Computed values

HSE06 gives MnCuNaSe₂ (Cm) (under biaxial strain of -0.8% in the (001) plane) a largest single-site spin moment (m_max) of 4.380 Bohr magnetons. rev-vdW-DF2 gives CS2 (P42/mnm) (at 2 GPa) (remark: doubtful: the result may have an error that comes from the set-up or the analysis) a minimum optical phonon frequency ω_min at the Γ point (imaginary modes negative) of 11.22 1/cm. rMS-RPBEl predicts that GaCu₄Pd (F4̄3m) has a calculated VBM–CBM gap of 0.00 eV. PBEsol predicts that NiSiP2 (Ima2) has a ΔE_f of -0.26 eV/atom.